| compound | space group | case | functional | remark | result |
|---|---|---|---|---|---|
| Hg4CdSe4Te | #119 | - | HISS | - | calculated lowest direct band-gap energy E_dir 0.319 eV; direction-averaged hole mass m_h (harmonic mean) 0.082 mₑ |
| IrAgS2 | #166 | - | HSE06 | doubtful | CBM effective mass 0.25 mₑ |
| Pb2ZnBeP2As2 | #1 | - | HSE06 | - | formation enthalpy -0.08 eV per atom |
| WSnCu6Se4S4 | #44 | (010)-plane biaxial strain: +2.4%, cell clamped out of plane | PET-OMat-S (machine-learned potential) | - | lowest q = 0 optical phonon frequency ν_opt (minus sign if imaginary) 50.61 cm⁻¹ |
| Bi2Pt2Pd | #166 | ε_biax = +1% in the (0001) plane | SevenNet-0 (machine-learned potential) | - | energy relative to the unstrained structure 1.416 meV/atom; mean in-plane stress (negative in compression) 0.999 GPa |
| Cu2Si | Immm | - | r²SCAN | - | density ρ 7.193 g/cc; mean nearest-neighbour distance 2.463 Å; cell parameter a 2.738 Å; length of lattice vector b 3.537 Å; c lattice constant 7.399 Å; smallest separation between any copper atom and another atom 2.463 Å |
| Hg4As5P3 | #1 | - | PET-OMat-S (machine-learned potential) | - | bulk modulus 43 GPa |
| CuAu2Mg3 | #65 | fixed Mg3Ir2Cu cell | AM05 | - | electronic density of states near the Fermi level (within about 0.2 eV) 0.259 states/eV per atom |
| GaCo2Sc3 | #123 | - | SevenNet-l3i5 (machine-learned potential) | - | atomic volume 16.7 Å³/atom |
| Rb7CsTe4 | #6 | - | r²SCAN | - | formation enthalpy -1.20 eV per atom |
| Ag3AlGa2O6 | C2/m | +2% uniaxial strain along [001], other dimensions held | HSE06 | - | calculated VBM–CBM gap 2.19 eV |
| Sn4GaZnMn6 | #191 | - | MACE-MPA-0 (machine-learned potential) | - | lowest q = 0 optical phonon frequency ν_opt (minus sign if imaginary) 69.79 cm⁻¹ |